Simulation summary

crystal, case, functional, remark, energy of the activated complex relative to the reactant in the gas phase [eV]
adsorbed N2H4 → adsorbed NH2NH + adsorbed H on Ru(0001) bearing 1.3 adsorbed chd per nm², "1.59 nm² cell, chd: 1,3-cyclohexadiene", rev-vdW-DF2, this method missed its lab check on clean surfaces' barriers; the search may have missed a lower arrangement of the layer; any barrier to entering the layer is left out, -0.60
HCHO* → HCO* + H* on Mo(110) already carrying 8.9 × 10¹⁴ Cl adatoms/cm², lateral cell area: 1.12 nm², optB88-vdW//rev-vdW-DF2, "the same calculation in rev-vdW-DF2 missed its lab check on clean surfaces' barriers; the layer rearranges into a higher form than its reference, and a lower one may exist; any barrier to entering the layer is left out", 0.09